HSE12 predicts that rutile CrO₂ (remark: not the ground state) has a maximum spin magnetic moment on a single atom of 1.769 Bohr magnetons. DFT-LDA gives CaGeSeO6 (space group P312) (remark: doubtful: it includes the strain energy of another functional's geometry) an E_form of -2.0 eV atom⁻¹. hybrid DFT (HSE06) predicts that CaAl₂Bi₂ (space group R3̄m, no. 166) has an E_form of -0.3 eV atom⁻¹. PET-OMat-S (machine-learned potential) gives Mg2YCo2 (space group I4/mmm) an E_form of 0.0 eV atom⁻¹.